Simulation summary

SrSnV2O8 in #164 (biaxially strained by -1.5% in the (11-20) plane) was studied in r2SCAN+D3(BJ)-ATM, where its mean electronic dielectric constant ε_∞ equals 3.459 and its static refractive index n(0) averaged over directions equals 1.860.